Calculated properties

When the reaction H2O(g) + CH3* → OH* + CH4(g) (exchange with a surface group; the molecule's H atom bonds to the surface group's C atom, and the rest of the molecule stays on the surface) at a surface Ga atom on otherwise clean GaN(10-10) (a neighbouring N bears H, 1.32 nm² cell) is calculated with r²SCAN+rVV10 (remark: not checked against measurements), the E(separated products) − E(separated reactants) is -0.85 eV.

We ran r²SCAN+rVV10//rev-vdW-DF2 on the reaction NH* + O* → OH* + N* on Si/Ti-terminated C54-TiSi2(131) (axes a < b < c) (remark: not checked against measurements) and found that its reaction energy at infinite separation of the adsorbed species is 1.00 eV.

When the reaction Mo(NH3)P(PF3)3* → Mo(NH3)(PF3)3* + P* on Mo/N-terminated β-Mo2N(001) is calculated with r²SCAN+rVV10//rev-vdW-DF2 (remark: this method puts whole depositions too far uphill), the reaction energy at infinite separation of the adsorbed species is -0.49 eV.

When the reaction NH2* + H2S → SH* + NH3 (surface group's replacement) on amorphous Si2N2O with 1.7 NH2, 3.4 OH and 3.4 NH per nm² (computational cell spanning 1.18 nm^2) is calculated with rev-vdW-DF2//r²SCAN+rVV10 (remark: not checked against measurements; its edge-sharing tetrahedra may be unusually reactive; one patch of a glass that a learned potential made), the net energy change from isolated reactants to isolated products is -0.02 eV.

We ran RPBE//rev-vdW-DF2 on the reaction Al(N(CH3)2)(acac)* → Al(acac)* + N(CH3)2* on Al-terminated NiAl(100) (acac: acetylacetonate) (remark: this method puts whole depositions too far uphill) and found that its reaction energy at infinite separation of the adsorbed species is 0.38 eV.

We ran RPBE//rev-vdW-DF2 on the reaction CFCCHC(CF2)O* → CF2CCHCCF* + O* on Al/Cu-terminated θ-CuAl2(101) (remark: not checked against measurements; the surface itself rearranges) and found that its reaction energy at infinite separation of the adsorbed species is -1.30 eV.

We ran HSE06-D3(BJ)//r²SCAN+rVV10 with a CCSD(T) cluster correction on the reaction N-H* + N-Si(NH2)3* → (N)2Si(NH2)2* + NH3 (condensation; following N-H* + SiCl4 → N-SiCl3* + HCl and then N-SiCl3* + NH3 → N-SiCl2(NH2)* + HCl and then N-SiCl2(NH2)* + NH3 → N-SiCl(NH2)2* + HCl and then N-SiCl(NH2)2* + NH3 → N-Si(NH2)3* + HCl; the grafted Si is bonded to one NH of the surface) on NH2/NH-terminated β-Si3N4(0001) (6.0 and 6.0 nm⁻², respectively) (computational cell spanning 1.50 nm^2) (remark: not checked against measurements; the by-product is still bonded) and found that its reaction energy excluding product desorption is 1.71 eV.

We ran rev-vdW-DF2 on the elementary step SiI2OC(CH3)(CHC(CH3)(O))* → acac* + SiI2* over the Co/Si-terminated CoSi2(110) slab (acac: acetylacetonate) (remark: not checked against measurements; an adsorbate has partly split) and found that its reaction energy at infinite separation of the adsorbed species is 0.04 eV.

When the reaction AlH2(N(CH3)2)* → AlH2* + N(CH3)2* on Al-terminated D023-ZrAl3(110) is calculated with rev-vdW-DF2 (remark: this method puts whole depositions too far uphill), the reaction energy at infinite separation of the adsorbed species is 0.05 eV.

When the dissociation of adsorbed HfNF3 into adsorbed HfNF2 and F on the Hf/N-terminated HfN(100) surface is calculated with r²SCAN+rVV10//rev-vdW-DF2 (remark: this method puts whole depositions too far uphill), the reaction energy at infinite separation of the adsorbed species is 0.71 eV.

When the reaction RhCl(PF3)* → Rh(PF3)* + Cl* on Rh(100) is calculated with RPBE//rev-vdW-DF2 (remark: this method puts whole depositions too far uphill; a ligand is bound by another atom than usual), the reaction energy at infinite separation of the adsorbed species is 0.15 eV.

We ran rev-vdW-DF2 on r²SCAN+rVV10 geometries on the reaction Si-O + H2S → Si-SH + H-O of one molecule with one Si-O bond in borophosphosilicate glass with a 3:2:14 molar ratio of boron to phosphorus to silicon (model composition Si28B6P4O75) (lowest among the bonds of this kind examined) (remark: the same calculation in r2SCAN+rVV10 missed its lab check on reaction energies; the glass is a bond-switching model) and found that its product-state energy with the free molecule plus empty glass as the zero of energy (negative = more stable) is 0.15 eV.

We ran PBE0-D3(BJ) on r²SCAN+rVV10 geometries on the reaction Si-N + H2S → Si-SH + H-N of one molecule with one Si-N bond in amorphous SiOCN network in which 11% of the atoms are hydrogen (simulation cell Si40O40N18C10H14) (lowest among the bonds of this kind examined) (remark: the same calculation in r2SCAN+rVV10 missed its lab check on reaction energies; the glass is a bond-switching model) and found that its product-state energy with the free molecule plus empty glass as the zero of energy (negative = more stable) is -0.81 eV.

When the reaction CH2NH* → CH2N* + H* on Al/Ru-terminated RuAl(110) is calculated with r²SCAN+rVV10//rev-vdW-DF2 (remark: not checked against measurements; the slab's lower magnetic state isn't used), the reaction energy at infinite separation of the adsorbed species is -0.63 eV.

We ran r²SCAN+rVV10 on the etch step (*Ge)GeI3 + I(g) → *Ge• + GeI4(g) (I• breaking the last Ge-Ge back bond; once the site has reacted with 2 HI) on Ge(111) covered by 1 ML H (one per top Ge atom) (in-plane supercell area: 1.25 nm2) (remark: not checked against measurements; its electronic state is in doubt; without the halogen atom's spin-orbit coupling) and found that its energy of reaction between the separated reactants and the separated products is -1.08 eV.

We ran r²SCAN+rVV10//rev-vdW-DF2 on bond cleavage in adsorbed SiHF3 yielding SiHF2* + F* on the Mo/Si termination of tetragonal MoSi2(110) (remark: not checked against measurements) and found that its reaction energy at infinite separation of the adsorbed species is 0.58 eV.